Computed values

With r2SCAN, we obtain for the (0 1 0) surface plane of monoclinic IrSi2Ti (space group No. 11) (slab thickness = 4.0 Å) a N(E) within ~0.2 eV of E_F of 0.496 states/eV per atom.
Calculations on a neutral O interstitial in Se (space group P3121) (27-atom cell) with HSE06@PBE yield a calculated width of the largest electronic gap close to E_F of 1.020 eV and a calculated energy gap between occupied and unoccupied states of 1.020 eV. Experimentally, undoped Se (hexagonal, P3121) has a band gap of 1.74 eV (300 K).